Simulation summary

| Formula | Space group | Case | Method | Remark | Result |
|---|---|---|---|---|---|
| LaAuInGa2 | - | (100) film, about 9 Å thick ({100} on the underlying tetragonal axes), with Tl for the outermost Ga | MS-B86bl | - | mean density of states in a window of roughly ±0.2 eV centred on E_F 0.686 states/eV per atom |
| TiTa2 | I4/mmm | (110) surface, 13.9 Å film | r2SCAN+SOC | - | mean density of states in a window of roughly ±0.2 eV centred on E_F 1.516 states/eV per atom |
| CuAs2Se | P3m1 | 2D sheet, 2-layer stack | HSE06+D3(BJ) | - | mean density of states in a window of roughly ±0.2 eV centred on E_F 0.305 states/eV per atom |
| IrCo2Al4 | R-3m | (0001) surface, 6.5 Å film | vdW-DF | - | mean density of states in a window of roughly ±0.2 eV centred on E_F 0.669 states/eV per atom |
| (11-20) Cu2HfP2 surface | P-3m1 | t_film = 9.4 Å | DFT (r2SCAN) | - | mean density of states in a window of roughly ±0.2 eV centred on E_F 0.152 states/eV per atom |
| RuCo4Ni | Amm2 | - | hybrid DFT (HSE06) | - | mean density of states in a window of roughly ±0.2 eV centred on E_F 0.327 states/eV per atom; spin polarization P close to the Fermi level -15.92 %; maximum local spin moment 2.134 μ_B |
| (10-10) ScHf2N3 surface | P-3m1 | t_film = 8.2 Å | DFT (r2SCAN) | - | mean density of states in a window of roughly ±0.2 eV centred on E_F 0.347 states/eV per atom |
| (311) Pd3In surface | Pm-3m | t_film = 3.6 Å | DFT-PBEsol | - | mean density of states in a window of roughly ±0.2 eV centred on E_F 0.953 states/eV per atom |
| Li3YAs2 | - | slab cut parallel to the (10-10) plane, around 11 Å in thickness, indices relative to the ordered structure's axes, outermost Li exchanged for In | optB86b-vdW | - | mean density of states in a window of roughly ±0.2 eV centred on E_F 0.278 states/eV per atom |
| Mg3Y3PtPd2 | P-62m | (10-10) surface, 19.0 Å film | WC | - | mean density of states in a window of roughly ±0.2 eV centred on E_F 0.792 states/eV per atom |
| Pt2NiCu9 | P-3m1 | (0001) surface, 12.5 Å film | r2SCAN+rVV10 | - | mean density of states in a window of roughly ±0.2 eV centred on E_F 0.420 states/eV per atom |
| (11-20) VMo2CrN4 surface | P-6m2 | t_film = 5.5 Å | DFT-PBEsol | - | mean density of states in a window of roughly ±0.2 eV centred on E_F 0.754 states/eV per atom |
| (10-11) CoNi4 surface | R-3m | t_film = 6.3 Å | DFT-PBEsol | - | mean density of states in a window of roughly ±0.2 eV centred on E_F 1.435 states/eV per atom; spin polarization P close to the Fermi level -77.57 %; maximum local spin moment 1.815 μ_B |
| Fe4IrAl5 | - | slab cut parallel to the (110) plane, thickness ≈ 8 Å, In substituted for the outermost Al | HSE12 | - | mean density of states in a window of roughly ±0.2 eV centred on E_F 0.183 states/eV per atom; spin polarization P close to the Fermi level 36.08 %; maximum local spin moment 3.081 μ_B |
| Mg2Sc2Pd | I4/mmm | (110) surface, 6.9 Å film | DFT (r2SCAN) | doubtful | mean density of states in a window of roughly ±0.2 eV centred on E_F 0.807 states/eV per atom |
| (110) Hf3RhCu2 surface | P4/mmm | t_film = 9.2 Å | r2SCAN+SOC | - | mean density of states in a window of roughly ±0.2 eV centred on E_F 0.865 states/eV per atom |
| (100) NbPt6Ni2 surface | C2/m | t_film = 22.0 Å | HSE12s | - | mean density of states in a window of roughly ±0.2 eV centred on E_F 0.602 states/eV per atom |
| (001) Pt3AgCu8 surface | C2/m | t_film = 19.2 Å | vdW-DF2 | - | mean density of states in a window of roughly ±0.2 eV centred on E_F 0.323 states/eV per atom |
| Ag5Cu3 | R3m | (11-20) surface, 5.6 Å film | DFT (r2SCAN) | - | mean density of states in a window of roughly ±0.2 eV centred on E_F 0.339 states/eV per atom |
| MgAg3ZnGa | P21/m | (100) surface, 14.8 Å film | HISS | doubtful | mean density of states in a window of roughly ±0.2 eV centred on E_F 0.282 states/eV per atom |
| Ni3S2 | R32 | - | r2SCAN+rVV10 | - | mean density of states in a window of roughly ±0.2 eV centred on E_F 0.399 states/eV per atom |
| (10-10) Au2Cu3In surface | P-62m | t_film = 8.5 Å | hybrid DFT (HSE06) | - | mean density of states in a window of roughly ±0.2 eV centred on E_F 0.273 states/eV per atom |
| (101) TaNi4Al5 surface | P4/mmm | t_film = 11.2 Å | hybrid DFT (HSE06) | - | mean density of states in a window of roughly ±0.2 eV centred on E_F 0.315 states/eV per atom |
| (110) Y5Bi4Se surface | I4/m | t_film = 13.7 Å | DFT (LDA) | - | mean density of states in a window of roughly ±0.2 eV centred on E_F 0.268 states/eV per atom |
| (101) Hf4NiAl surface | P4/mcc | t_film = 8.1 Å | DFT (r2SCAN) | - | mean density of states in a window of roughly ±0.2 eV centred on E_F 0.980 states/eV per atom |
| Ru2Co3 | - | (100) film, about 11 Å thick ({211} on the underlying cubic axes), with Cu for the outermost Ru | DFT (r2SCAN) | - | mean density of states in a window of roughly ±0.2 eV centred on E_F 1.013 states/eV per atom; spin polarization P close to the Fermi level -25.46 %; maximum local spin moment 1.964 μ_B |
| Fe4Co3 | I4/mmm | (100) surface, 7.0 Å film | DFT (LDA) | - | mean density of states in a window of roughly ±0.2 eV centred on E_F 1.018 states/eV per atom; spin polarization P close to the Fermi level -63.50 %; maximum local spin moment 3.036 μ_B |
| Ti3AgS6 | R-3 | - | DFT (LDA) | - | mean density of states in a window of roughly ±0.2 eV centred on E_F 0.438 states/eV per atom |
| (101) Nb5WMn4 surface | P4/mmm | t_film = 6.0 Å | DFT (r2SCAN) | doubtful: the cells may be in different spin or electronic states, so their differences needn't come from the stated change | mean density of states in a window of roughly ±0.2 eV centred on E_F 0.894 states/eV per atom |
| (110) Hf2CrRh surface | P4/mmm | t_film = 9.0 Å | DFT (r2SCAN) | - | mean density of states in a window of roughly ±0.2 eV centred on E_F 0.679 states/eV per atom; spin polarization P close to the Fermi level -50.72 %; maximum local spin moment 3.403 μ_B |
| RuRh2 | I4/mmm | (001) surface, 22.7 Å film | DFT (LDA) | - | mean density of states in a window of roughly ±0.2 eV centred on E_F 1.073 states/eV per atom |
| SrPd2Si2 | I4/mmm | - | r2SCAN+SOC | - | mean density of states in a window of roughly ±0.2 eV centred on E_F 0.540 states/eV per atom |